Task: estimate the DD-RSH-CAM result for C22H14N2 [P21/c] (at 2 GPa).
Answer: theoretical E_gap 3.41 eV